HSE06 (relaxed in HSE06) run on oxygen interstitial in a-In2O3, at a site where it rests at charge 0 as a peroxide ion, with O bonded to In at 2.20 Å, In at 2.49 Å, In at 2.58 Å, In at 2.65 Å, and O bonded to In at 2.21 Å, In at 2.27 Å, In at 2.31 Å (remark: a learned potential made the glass; not checked against measurements, and a related check on crystals missed; one site in one model; a lower form of another sort isn't counted) finished: (0/-) charge transition level below the CBM = -0.03 eV, (-/2-) charge transition level below the CBM = 1.16 eV, (0/-) charge transition level above the VBM = 2.04 eV, (-/2-) charge transition level above the VBM = 0.85 eV
DFT-HSE06 run on interstitial O in amorphous InGaZnO4 of low density (5.53 g/cm³), at a site where it rests at charge 0 as a peroxide ion, with O bonded to Ga at 1.87 Å, Zn at 1.95 Å, and O bonded to Zn at 1.96 Å, Zn at 2.19 Å (remark: a learned potential made the glass; not checked against measurements, and a related check on crystals missed; the RPA puts such levels lower in energy; one site in one model; includes a lasting rearrangement of the glass) finished: (0/2-) charge transition level below the CBM = 1.57 eV
DD-PBE0 run on H interstitial in amorphous In-Sn-Zn-O (In:Sn:Zn = 3:1:2), sample average (remark: a learned potential made the glass; not checked against measurements) finished: position of the (+1/-1) defect level below the bottom of the conduction band (energetically most favourable site for each charge, hydride centres only at -1) = -0.91 eV
DFT-HSE06 run on monoclinic ZrO2, substitutional hydrogen impurity at the oxygen site, substitutional on Wyckoff letter e (multiplicity 4), CN(Zr) = 3, CN(O) = 1, overall mean neighbour distance 2.21 Å (remark: a charge may not be stable; the host's gap may be too narrow; this method missed its lab check) finished: (0/-) charge transition level below the CBM = 0.17 eV
DFT-HSE06 run on amorphous tin zinc oxide (Sn:Zn = 1:1 in atomic ratio) with interstitial hydrogen, 155-atom supercell, sample 6 (remark: a learned potential made the glass; not checked against measurements; the RPA puts such levels lower in energy) finished: position of the (+1/-1) defect level below the bottom of the conduction band (energetically most favourable site for each charge, hydride centres only at -1) = -1.11 eV, E_C − ε(+1/-1) with each charge state at its lowest-energy site = -0.99 eV
DFT-HSE06 run on interstitial O in amorphous In-Ga-Zn oxide (In:Ga:Zn = 3:2:1), at a site where it rests at charge 0 as a peroxide ion, with O bonded to In at 2.28 Å, In at 2.43 Å, In at 2.49 Å, and O bonded to In at 2.14 Å, In at 2.20 Å, In at 2.43 Å (remark: a learned potential made the glass; not checked against measurements, and a related check on crystals missed; a single hole may be bound too weakly; one site in one model; a lower form of another sort isn't counted) finished: (0/-) charge transition level below the CBM = 1.03 eV, (-/2-) charge transition level below the CBM = 1.64 eV, (0/-) charge transition level above the VBM = 1.35 eV, (-/2-) charge transition level above the VBM = 0.74 eV
DFT-HSE06 run on H interstitial in amorphous In-Hf-Zn-O (In:Hf:Zn = 3:1:2), 145-atom supercell, sample 3 (remark: a learned potential made the glass; not checked against measurements; the RPA puts such levels lower in energy) finished: position of the (+1/-1) defect level below the bottom of the conduction band (energetically most favourable site for each charge, hydride centres only at -1) = -0.68 eV, E_C − ε(+1/-1) with each charge state at its lowest-energy site = -0.35 eV
DFT-HSE06 run on an adatom of Li on free-standing monolayer 2H-MoTe2 (remark: the defect holds the carrier little better than the perfect sheet does; a charge is only barely stable; such values missed their lab check) finished: (0/-) charge transition level below the CBM = 0.03 eV